Computed values

DFT-PBEsol gives orthorhombic magnesium germanium nitride a volume of 11.8 Å³ per atom.